| Crystal | System | Functional | W-F distance (bond that the reaction breaks) [Å] | W-F Mayer bond order (bond that the reaction breaks) | Si-F distance (bond that the reaction forms) [Å] | Si-F Mayer bond order (bond that the reaction forms) |
|---|---|---|---|---|---|---|
| post-reaction complex of the abstraction WOF4 + SiCl3 → WOF3 + SiCl3F in the gas phase | doublet state | ωB97X-D3(BJ) | 2.29 | 0.18 | 1.63 | 0.93 |